[r2SCAN+rVV10] antipolar Pbca Hf₀.₅Zr₀.₅O₂ co-doped with 6.25% Sc on the cation sublattice and 3.12% Cl on the anion sublattice, zero stress, one Hf₁₅Zr₁₅Sc₂O₆₂Cl₂ special quasirandom structure (SQS): mean Bader charge of Sc = 2.08 e, mean Bader charge of Hf = 2.73 e, mean Bader charge of Zr = 2.68 e, mean Bader charge of O = -1.35 e, mean Bader charge of Cl = -0.70 e